{"compound": "Sr3HfAl2O9", "space_group": "P-3m1, no. 164", "system": "Ga substituting for Al, 25% Ga-doped", "method": "rev-vdW-DF2", "near-Fermi-level density of states (DOS, window half-width ≈ 0.4 eV) [states/eV per atom]": 0.606}
{"compound": "La2Sc2BiSb", "space_group": "I4mm, no. 107", "method": "r2SCAN+D3(BJ)", "average volume per atom [Å3/atom]": 28.9}
{"compound": "Mg2Cd3STe4", "space_group": "R3m, no. 160", "method": "TM", "hole effective mass mh* harmonically averaged over directions [m_e]": 0.316}
{"compound": "SiC (carborundum)", "space_group": "Amm2, no. 38", "system": "(0 1 0) surface, film thickness 9.4 Å", "method": "Tersoff (force field)", "remark": "doubtful: the reference from which the result counts may be unsound", "surface formation energy [J/m^2]": 0.86, "measured": "SiC (hexagonal, P63mc): mean surface energy 3 J/m²"}
{"compound": "Li2LaSbO4", "space_group": "Imma, no. 74", "method": "SevenNet-0 (machine-learned potential)", "remark": "doubtful: the cell and its end members may not have kept one structure", "ΔE_mix vs. P4/nmm LiLaO2 and P4/nmm LiSbO2 [meV atom⁻¹]": 23.31}
{"compound": "Ti3Mo2Si3", "space_group": "Amm2, no. 38", "system": "neutral missing Si atom (site 3 of 4), 32 atoms/cell", "method": "r²SCAN", "near-Fermi-level density of states (DOS, window half-width ≈ 0.4 eV) [states/eV per atom]": 0.719}
{"compound": "In4Ga4Se5Te3", "space_group": "Pm, no. 6", "system": "As substituting for Te (site 3 of 3), site fraction 1/6", "method": "r2SCAN+D3(BJ)", "length of lattice vector a [Å]": 6.964, "b-axis length [Å]": 4.018, "lattice parameter c [Å]": 16.39, "average distance from the dopant site to its 3 nearest neighbors [Å]": 2.530, "change in average atomic volume [%]": -2.541}
{"compound": "Nb3VCu8", "space_group": "C2/m", "method": "BEEF-vdW", "average volume per atom [Å3/atom]": 13.9}
{"compound": "CsRbH2Br4", "space_group": "I422, no. 97", "method": "r²SCAN", "bulk modulus [GPa]": 12}
{"compound": "Ni2As", "space_group": "Fm-3m, no. 225", "system": "Fe substituting for Ni, site fraction 1/16", "method": "GGA-PBEsol", "near-Fermi-level density of states (DOS, window half-width ≈ 0.4 eV) [states/eV per atom]": 0.769, "maximum site-projected spin moment [μB]": 1.013}
{"compound": "IrNiSe4", "space_group": "C2/m", "system": "sheet, 2 layers", "method": "rVV10", "theoretical band-gap energy [eV]": 0.00}
{"compound": "BaPbOsO6", "space_group": "P312", "system": "neutral Ba interstitial, 27-atom cell", "method": "r²SCAN", "largest atomic shift in the host crystal [Å]": 1.959}